DFT results

1. bare W(110), H2O adsorbed on a full inhibitor layer of trimethoxy(phenyl)silane (bound by SiPh(OMe)3 → SiC9H13O3* + ½ H2; 1.3 per nm²), 1.48 nm² cell: r2SCAN+rVV10 (remark: includes a rearrangement of the surface; some of the layer's molecules broke further as it was packed) d_min(O_molecule–W_surface) 2.30 Å, d_min(H_molecule–O_surface) 1.85 Å, Bader net charge of the adsorbate 0.00 e
2. W-terminated WC(0001), bare, MoO2Cl2 adsorbed on a full inhibitor layer of (dimethylamino)trimethylsilane (bound by SiMe3(NMe2) → SiC4H12N* + CH3*; 1.1 per nm²), 0.88 nm² cell: r2SCAN+rVV10 d_min(O_molecule–W_surface) 2.05 Å, Δz of the precursor's Mo from the undisturbed layer's top heavy atom, positive above it -1.0 Å, Bader net charge of the adsorbate -1.87 e